Task: estimate the PET-OMAD-S (machine-learned potential) result for Ge₂Se₅Sn₆Te₃ in I4/mmm (remark: doubtful: the cell and its end members may not have kept one structure).
Answer: excess enthalpy over a mechanical mixture of P4/mmm Sn₃GeTe₄ and P4/mmm Sn₃GeSe₄ 13.79 meV per atom